clean TiN(100) surface, surface Ti atom (bonded to 5 N, and to Sn of the adsorbate; 0.1 Å below the adsorbate-free surface's top heavy atom) beside reacted Sn(NMe2)4 (split into C6H18N3Sn (on Ti) and C2H6N (on Ti)), surface coverage 0.86 nm⁻²
functional: PBEsol ΔSCF on r²SCAN+rVV10 geometries
remark: its lab check passed, but had no case like this; its calibration, in a metal, may not carry over; other products may be lower
Ti 2p3/2 binding energy (referenced to the Fermi level, calibrated to one measured line): 454.69 eV

clean C54 TiSi2(001) surface, surface Ti atom (bonded to H and 8 Si, and to Si of the adsorbate; level with the adsorbate-free surface's top heavy atom) beside reacted SiH2Cl2 (split into SiH2 (on Si and Ti) and 2 × Cl (on Ti)), surface coverage 0.64 nm⁻²
functional: RPBE ΔSCF on r²SCAN+rVV10 geometries
remark: its lab check passed, but had no case like this; the thin slab distorts; the surface is metastable, as it has a lower form; its calibration, in a metal, may not carry over; other products may be lower
Ti 2p3/2 binding energy (referenced to the Fermi level, calibrated to one measured line): 453.83 eV